Simulation summary

Within r2SCAN+rVV10//rev-vdW-DF2, the sublimation In2(CH2SiMe3)4(OSiMe3)2(s) → In2(CH2SiMe3)4(OSiMe3)2(g) (CH2SiMe3 has SMILES C[Si](C)(C)[CH2-]) (molecular crystal, space group P-1, 2 formula units per primitive cell) (remark: the same calculation in rev-vdW-DF2 missed its lab check on differences between like compounds) is found to have a static sublimation energy (no vibrations) of 155.3 kJ/mol and a sublimation enthalpy at 298 K (estimated as the static energy minus 2RT) of 150.3 kJ/mol.

A Zn atom (bonded to 4 O; 3.98 Å from the defect) at an O vacancy (charge +2; the missing O was bonded to 1 In and 3 Zn; nearest metals Zn at 2.0 Å, Zn at 2.2 Å, Zn at 2.5 Å, In at 2.6 Å and Zn at 3.4 Å) in amorphous InZnO_x (In/Zn = 1/1) was studied in HSE06 on r2SCAN geometries (remark: such values missed their lab check; a learned potential made the glass), where its quadrupole coupling C_Q of ⁶⁷Zn equals 42.8 MHz.

Within HSE06 on r2SCAN geometries, the inversion domain boundary of the type IDB* on (10-10) in hexagonal GaAs (space group P63mc) (repeated every 31 Å) (remark: not checked against measurements; a shift away from the gap comes only from the repetition) is found to have a calculated band gap narrowing of -0.036 eV, a valence band edge relative to the perfect crystal's of -0.011 eV and a conduction band edge relative to the perfect crystal's of 0.024 eV.

An H atom (neighbours Zn at 1.70 Å (which has 3 O), Zn at 1.73 Å (3 O); nearest O at 2.63 and 2.65 Å) with the most spin in its sphere at interstitial H (charge 0; as H on metal; nearest metals Zn at 1.7 Å, Zn at 1.7 Å, Ga at 3.1 Å, Ga at 3.2 Å and Zn at 3.4 Å) in glassy InGaZnO4 was studied in HSE06 on r2SCAN geometries (remark: a learned potential made the glass; the structure isn't a minimum in HSE06; this form is never the stable one in HSE06), where its net s spin on the atom (in its PAW sphere) equals 0.158 electrons.

Within transition-state theory on r2SCAN+rVV10, the reaction Ru(acac)2(CO)2 → Ru(acac)(CO)2* + acac* (Ru(acac)2(CO)2 = bis(acetylacetonato)dicarbonylruthenium) on bare tungsten(110) (1.48 nm² cell, gas at 10 Pa) (remark: this method missed its lab check on sticking probabilities; crowded by its periodic images; the adsorbed molecule has a nearly broken bond; the saddle covers only part of the step) is found to have a log10 of the prefactor of the reaction from the adsorbed state in s⁻¹ (250 °C) of 12.4, a log10 of the rate constant of the reaction from the adsorbed state in s⁻¹ (250 °C) of 12.6 and a log10 of the forward rate per site in s⁻¹, ignoring the reverse reaction (250 °C) of 4.1.

Within PBE0-D3(BJ), the gas-phase reaction Ge(dmp)2 → Ge(dmp) + dmp (dmp: 3-dimethylaminopropyl) is found to have a Ge-C distance to the leaving ligand in the reactant of 2.045 Å, a Ge-N distance to the leaving ligand in the reactant of 2.488 Å, a total Wiberg-Mayer bond order to the leaving ligand of 1.15, a relaxed force constant of the bond that breaks of 179 N/m, a Bader charge on the leaving ligand in the reactant of -0.41 e and an electronic dissociation energy to unrelaxed fragments of 335 kJ/mol.

an isolated slab with 6 metal-atom layers built from bulk P21/c ZrO2 in the (001) orientation (with 4 H2O taken up on each face per 27 Å² cell) was studied in r2SCAN+rVV10 (remark: not checked against measurements; some molecules are loosely bound and turn easily; sensitive to the arrangement of H; the k-mesh can miss a band edge), where its ionisation energy (mean of both faces) equals 6.89 eV, its electron affinity (mean of both faces) equals 2.66 eV and its calculated band gap (counting any surface states) equals 4.23 eV.

Within DFT-PBEsol, Ti in place of Hf in a stack of (010) monoclinic HfO2 between (001) TiN electrodes (3.3 Å from the electrode's outer plane at interface 1, in the monoclinic HfO2, at a site bonded to 7 O, 9.4×10¹³ per cm²) (remark: one site in one model; includes another atom's leaving its site; includes a wider rearrangement of the stack; not checked against measurements) is found to have a formation energy at the electrode's Fermi level (against hcp Ti and hcp Hf) of 1.05 eV.

Within r2SCAN+rVV10, Ir5 cluster on Ir(111) (lowest flat-lying form) is found to have a shortest Ir-Ir distance within the cluster of 2.54 Å, a shortest distance to a surface Ir atom of 2.53 Å, a net Bader charge on the cluster of -0.17 e, a net Hirshfeld spin moment on the cluster of 3.3 μB and an adhesion energy against the free cluster frozen in this shape (positive if bound) of 15.31 eV.

Cu3AsS4 (space group P-43m) (r2SCAN structure) was studied in LAK, where its product ρλ of resistivity and mean free path (constant mean free path) equals 48.4 ×10⁻¹⁶ Ω m².

The reaction F* + HfCl4 → Cl* + HfFCl3 on amorphous Al2O3 slab terminated by 7.2 F per nm² (1.11 nm² cell, gas at 10 Pa) was studied in transition-state theory on optB88-vdW//r2SCAN+rVV10 (remark: not checked against measurements; one patch of a glass that a learned potential made; other bonds change too; the slab has a lower form; with estimated vibrations), where its Arrhenius activation energy of desorption of the gaseous product (250 °C) equals 1.45 eV and its log10 of the rate constant of desorption of the gaseous product in s⁻¹ (250 °C) equals 4.4.

The O vacancy in rhombohedral LaAlO3 (charge 0) was studied in DFT-r2SCAN (remark: such values missed their lab check, which had only other elements), where its initial-state Al 2p binding-energy shift from the perfect crystal (mean over 2 atoms 1.9 Å from the defect's centre) equals 0.02 eV, its initial-state La 3d binding-energy shift from the perfect crystal (one atom 2.5 Å from the defect's centre) equals -0.15 eV, its initial-state La 3d binding-energy shift from the perfect crystal (mean over 2 atoms 2.7 Å from the defect's centre) equals -0.24 eV and its initial-state La 3d binding-energy shift from the perfect crystal (one atom 2.8 Å from the defect's centre) equals -0.27 eV.